Simulation summary

With r²SCAN+rVV10, we obtain for the (001) surface of Cu5Sn2Te7 (space group C2) (ending in half a plane of Cu over Te) a tensile surface stress averaged over directions of 0.1 N/m.